Relaxed structures from a DFT study of Sn(NMe2)4 adsorbed on hydroxylated wurtzite ZnO(0001), with 5.6 bridging OH per nm²

They can include metastable forms and reference structures, such as a clean host or a free molecule. Learned potentials proposed many of the starting structures, and made any amorphous part.

A slab (C8H36N4O54SnZn48), relaxed in r2SCAN+rVV10 with the first 54 atoms held:
151
Lattice="11.174 0 0 -5.587 9.677 0 0 0 36" pbc="T T F"
H 0.863 1.576 5
H 6.45 1.576 5
H 0.863 4.802 5
H 6.45 4.801 5
H 0.863 8.027 5
H 6.45 8.027 5
O 0.86 1.577 5.964
O 6.447 1.577 5.964
O 3.672 3.197 5.997
O 9.259 3.197 5.997
O 0.86 4.803 5.964
O 6.447 4.803 5.964
O -1.915 6.423 5.997
O 3.672 6.423 5.997
O 0.86 8.028 5.964
O 6.447 8.029 5.964
O -1.915 9.648 5.997
O 3.672 9.649 5.997
Zn 4.475 1.585 6.592
Zn 10.062 1.585 6.592
Zn 1.898 3.19 6.626
Zn 7.486 3.19 6.626
Zn -1.112 4.81 6.592
Zn 4.475 4.81 6.592
Zn -3.688 6.416 6.626
Zn 1.899 6.416 6.626
Zn -1.112 8.036 6.592
Zn 4.475 8.036 6.592
Zn -3.688 9.642 6.626
Zn 1.898 9.642 6.626
O 4.606 1.587 8.586
O 10.193 1.587 8.586
O 1.752 3.179 8.559
O 7.339 3.179 8.559
O -0.981 4.812 8.586
O 4.606 4.812 8.586
O 1.752 6.405 8.559
O 7.339 6.405 8.559
O -0.981 8.038 8.586
O 4.606 8.038 8.586
O -3.836 9.63 8.559
O 1.752 9.63 8.559
Zn 3.638 3.2 9.166
Zn 9.225 3.2 9.166
Zn -1.949 6.425 9.166
Zn 3.638 6.425 9.166
Zn -1.949 9.651 9.166
Zn 3.638 9.651 9.166
Zn 0.864 1.565 9.272
Zn 6.451 1.565 9.272
Zn 0.864 4.791 9.272
Zn 6.451 4.79 9.272
Zn 0.864 8.016 9.272
Zn 6.451 8.016 9.272
O 3.626 3.148 11.145
O 9.18 3.191 11.134
O -1.939 6.448 11.135
O 3.581 6.366 11.113
O 3.608 9.592 11.119
O 3.607 0.002 11.183
O 0.853 1.55 11.202
O 0.878 4.817 11.188
O 6.495 4.835 11.228
O 0.861 8.036 11.232
O 6.449 8.036 11.22
O 6.427 1.608 11.264
Zn 10.124 1.553 11.671
Zn -1.009 4.808 11.713
Zn 4.569 4.786 11.693
Zn 4.542 7.96 11.727
Zn 1.764 3.19 11.82
Zn -1.032 8.065 11.793
Zn 4.546 1.581 11.899
Zn 7.377 3.216 11.926
Zn 1.782 6.406 11.93
Zn 7.422 6.463 11.89
Zn -3.816 9.639 11.938
Zn 1.794 9.655 11.855
O 10.044 1.481 13.599
O 4.644 4.684 13.619
O -0.972 4.769 13.63
O 4.46 7.795 13.646
O 1.7 3.152 13.749
O 7.429 0.026 13.837
O -1.033 8.122 13.761
O 1.744 6.437 13.885
O -3.656 6.539 13.869
O -3.903 9.651 13.92
O 4.55 1.609 13.951
O 7.41 3.283 13.959
Zn -1.812 3.169 14.288
Zn 3.533 3.264 14.327
Zn 6.425 4.976 14.342
Zn 3.739 9.491 14.297
Zn 0.66 1.618 14.39
Zn -1.756 6.391 14.371
Zn 0.853 8.089 14.369
Zn 6.459 1.604 14.495
Zn 3.654 6.185 14.504
Zn 6.223 7.994 14.548
Zn -2.016 9.632 14.516
Zn 0.806 4.791 14.7
O -0.276 3.021 15.69
O 2.783 4.651 15.71
O 5.521 6.245 15.709
O 5.131 9.351 15.769
O -0.513 6.075 15.953
O 0.484 8.538 16.286
H 8.8 1.638 16.404
H 2.554 1.977 16.447
H 7.418 3.563 16.529
H 0.116 7.648 16.499
N 3.37 0.021 16.6
H 1.365 0.66 16.571
N 6.678 1.595 16.561
H -0.369 2.747 16.607
H -0.832 5.415 16.576
H -3.633 8.12 16.558
H 4.849 8.938 16.59
H 8.089 0.031 16.664
H 5.654 3.447 16.679
H 2.919 4.707 16.659
H 5.57 6.129 16.663
C 2.337 1.019 16.927
C 8.012 1.085 16.93
H -1.968 7.606 16.911
C 6.599 2.996 16.993
C -2.708 8.389 17.086
Sn 5.257 0.306 17.595
H 3.603 3.074 17.776
H 2.26 1.187 18.008
H 8.202 1.192 18.009
H 6.684 3.102 18.079
H 1.688 7.692 18.238
H -2.947 8.419 18.157
C 4.023 3.012 18.778
H 0.442 6.563 18.778
H 4.693 3.884 18.904
N 4.707 1.764 19.004
C 0.936 7.523 19.008
N 0.007 8.626 19.084
H 3.195 3.153 19.493
H 1.453 7.397 19.971
H -1.514 7.516 20.055
C 5.457 1.841 20.241
C -0.942 8.454 20.16
H -1.651 9.283 20.189
H 6.137 2.713 20.259
H 6.055 0.943 20.394
H 4.785 1.953 21.108
H -0.437 8.413 21.138

A slab (C8H36N4O54SnZn48), relaxed in r2SCAN+rVV10 with the first 54 atoms held:
151
Lattice="11.174 0 0 -5.587 9.677 0 0 0 36" pbc="T T F"
H 0.863 1.576 5
H 6.45 1.576 5
H 0.863 4.802 5
H 6.45 4.801 5
H 0.863 8.027 5
H 6.45 8.027 5
O 0.86 1.577 5.964
O 6.447 1.577 5.964
O 3.672 3.197 5.997
O 9.259 3.197 5.997
O 0.86 4.803 5.964
O 6.447 4.803 5.964
O -1.915 6.423 5.997
O 3.672 6.423 5.997
O 0.86 8.028 5.964
O 6.447 8.029 5.964
O -1.915 9.648 5.997
O 3.672 9.649 5.997
Zn 4.475 1.585 6.592
Zn 10.062 1.585 6.592
Zn 1.898 3.19 6.626
Zn 7.486 3.19 6.626
Zn -1.112 4.81 6.592
Zn 4.475 4.81 6.592
Zn -3.688 6.416 6.626
Zn 1.899 6.416 6.626
Zn -1.112 8.036 6.592
Zn 4.475 8.036 6.592
Zn -3.688 9.642 6.626
Zn 1.898 9.642 6.626
O 4.606 1.587 8.586
O 10.193 1.587 8.586
O 1.752 3.179 8.559
O 7.339 3.179 8.559
O -0.981 4.812 8.586
O 4.606 4.812 8.586
O 1.752 6.405 8.559
O 7.339 6.405 8.559
O -0.981 8.038 8.586
O 4.606 8.038 8.586
O -3.836 9.63 8.559
O 1.752 9.63 8.559
Zn 3.638 3.2 9.166
Zn 9.225 3.2 9.166
Zn -1.949 6.425 9.166
Zn 3.638 6.425 9.166
Zn -1.949 9.651 9.166
Zn 3.638 9.651 9.166
Zn 0.864 1.565 9.272
Zn 6.451 1.565 9.272
Zn 0.864 4.791 9.272
Zn 6.451 4.79 9.272
Zn 0.864 8.016 9.272
Zn 6.451 8.016 9.272
O 3.627 3.146 11.149
O 9.182 3.191 11.133
O -1.938 6.446 11.135
O 3.586 6.366 11.113
O 3.608 9.591 11.12
O 3.611 0.004 11.182
O 0.853 1.547 11.2
O 0.884 4.815 11.188
O 6.492 4.835 11.229
O 0.863 8.037 11.231
O 6.451 8.036 11.22
O 6.428 1.608 11.266
Zn 10.127 1.552 11.67
Zn -1.005 4.807 11.71
Zn 4.567 4.784 11.7
Zn 4.545 7.96 11.73
Zn 1.764 3.184 11.821
Zn -1.031 8.065 11.787
Zn 4.548 1.58 11.907
Zn 7.379 3.217 11.923
Zn 1.785 6.408 11.927
Zn 7.422 6.463 11.888
Zn -3.811 9.639 11.939
Zn 1.794 9.656 11.858
O 10.043 1.482 13.597
O 4.638 4.681 13.628
O -0.962 4.768 13.627
O 1.693 3.134 13.75
O 4.468 7.796 13.65
O 7.429 0.029 13.844
O -1.032 8.116 13.753
O 1.749 6.444 13.88
O -3.657 6.535 13.868
O -3.891 9.646 13.917
O 4.559 1.608 13.966
O 7.414 3.291 13.957
Zn -1.807 3.171 14.285
Zn 3.523 3.258 14.329
Zn 6.423 4.977 14.34
Zn 3.744 9.489 14.287
Zn 0.656 1.6 14.409
Zn -1.756 6.388 14.364
Zn 0.85 8.091 14.368
Zn 6.471 1.617 14.498
Zn 3.656 6.19 14.513
Zn -2.008 9.621 14.526
Zn 6.236 7.994 14.551
Zn 0.817 4.79 14.686
O -0.289 3.019 15.7
O 2.757 4.66 15.699
O 5.52 6.246 15.711
O 5.17 9.377 15.746
O -0.537 6.067 15.959
H 8.853 1.463 16.31
O 0.439 8.534 16.28
H 2.662 1.997 16.509
H -0.844 5.357 16.533
H 0.068 7.643 16.475
N 3.404 0.007 16.602
H 1.425 0.712 16.559
N 6.752 1.622 16.574
H -0.393 2.737 16.613
H 7.77 3.461 16.633
H 6.013 3.612 16.599
H 4.899 9.034 16.603
H 2.828 4.666 16.657
H 5.547 6.139 16.666
H -3.649 8.154 16.695
H 2.434 9.607 16.681
C 2.401 1.028 16.944
C 8.053 0.998 16.898
H -1.979 7.586 16.891
C 6.836 3.025 17.009
C -2.672 8.394 17.134
H 4.293 3.372 17.471
Sn 5.306 0.371 17.586
H 8.309 1.133 17.959
H 2.308 1.163 18.027
H 6.82 3.122 18.1
H -2.81 8.433 18.225
H -0.041 7.006 18.425
C 4.101 3.148 18.52
H 1.692 7.322 18.575
H 3.009 3.237 18.668
N 4.593 1.848 18.896
C 0.706 7.522 19.03
H 4.565 3.951 19.119
N 0.405 8.93 19.164
H 2.36 9.402 19.869
H 0.703 7.053 20.023
H 6.706 0.966 20.15
C 1.295 9.566 20.113
H 2.958 1.536 20.215
C 4.062 1.474 20.19
H 4.35 0.458 20.451
H 4.43 2.149 20.98
H 1.137 9.166 21.125

A slab (H12O54Zn48), relaxed in r2SCAN+rVV10 with the first 54 atoms held:
114
Lattice="11.174 0 0 -5.587 9.677 0 0 0 29" pbc="T T F"
H 0.863 1.576 5
H 6.45 1.576 5
H 0.863 4.802 5
H 6.45 4.801 5
H 0.863 8.027 5
H 6.45 8.027 5
O 0.86 1.577 5.964
O 6.447 1.577 5.964
O 3.672 3.197 5.997
O 9.259 3.197 5.997
O 0.86 4.803 5.964
O 6.447 4.803 5.964
O -1.915 6.423 5.997
O 3.672 6.423 5.997
O 0.86 8.028 5.964
O 6.447 8.029 5.964
O -1.915 9.648 5.997
O 3.672 9.649 5.997
Zn 4.475 1.585 6.592
Zn 10.062 1.585 6.592
Zn 1.898 3.19 6.626
Zn 7.486 3.19 6.626
Zn -1.112 4.81 6.592
Zn 4.475 4.81 6.592
Zn -3.688 6.416 6.626
Zn 1.899 6.416 6.626
Zn -1.112 8.036 6.592
Zn 4.475 8.036 6.592
Zn -3.688 9.642 6.626
Zn 1.898 9.642 6.626
O 4.606 1.587 8.586
O 10.193 1.587 8.586
O 1.752 3.179 8.559
O 7.339 3.179 8.559
O -0.981 4.812 8.586
O 4.606 4.812 8.586
O 1.752 6.405 8.559
O 7.339 6.405 8.559
O -0.981 8.038 8.586
O 4.606 8.038 8.586
O -3.836 9.63 8.559
O 1.752 9.63 8.559
Zn 3.638 3.2 9.166
Zn 9.225 3.2 9.166
Zn -1.949 6.425 9.166
Zn 3.638 6.425 9.166
Zn -1.949 9.651 9.166
Zn 3.638 9.651 9.166
Zn 0.864 1.565 9.272
Zn 6.451 1.565 9.272
Zn 0.864 4.791 9.272
Zn 6.451 4.79 9.272
Zn 0.864 8.016 9.272
Zn 6.451 8.016 9.272
O 3.593 0.011 11.146
O 3.581 3.208 11.122
O -1.948 6.432 11.127
O 3.606 6.4 11.116
O 3.605 9.604 11.136
O 0.85 1.528 11.207
O 9.17 3.2 11.152
O 0.866 4.806 11.197
O 6.5 4.801 11.239
O 0.883 8.021 11.213
O 6.459 8.04 11.231
O 6.459 1.579 11.267
Zn 10.126 1.566 11.694
Zn -1.013 4.807 11.749
Zn 4.571 4.806 11.697
Zn -1.022 8.068 11.692
Zn 4.536 1.624 11.753
Zn 4.555 7.987 11.763
Zn 1.732 3.17 11.855
Zn 1.796 6.395 11.919
Zn 7.412 6.448 11.881
Zn 1.798 9.612 11.907
Zn 7.375 3.188 11.972
Zn -3.802 9.639 11.973
O 10.029 1.536 13.621
O 4.646 4.749 13.622
O -1.022 8.157 13.623
O 4.503 1.759 13.716
O -1.006 4.815 13.681
O 4.517 7.883 13.7
O 1.636 3.092 13.785
O 1.801 6.406 13.857
O -3.665 6.503 13.862
O 1.81 9.583 13.92
O -3.777 9.636 13.977
O 7.351 3.188 14.081
Zn 3.488 3.328 14.286
Zn -1.765 6.481 14.301
Zn 3.729 9.547 14.311
Zn 3.723 0.068 14.364
Zn 6.322 1.487 14.417
Zn -1.836 3.202 14.352
Zn 6.421 4.948 14.371
Zn 0.627 1.547 14.541
Zn 3.684 6.245 14.505
Zn 0.745 7.963 14.477
Zn 6.296 8.011 14.579
Zn 0.817 4.772 14.696
O 5.295 0.217 15.733
O -0.294 3.143 15.73
O 2.797 4.666 15.711
O 5.562 6.312 15.715
O -0.235 6.535 15.703
O 5.283 9.601 15.698
H -0.374 6.695 16.64
H 5.182 0.37 16.674
H -0.421 3.091 16.681
H 2.946 4.575 16.655
H 5.568 6.24 16.673
H 5.159 9.618 16.651
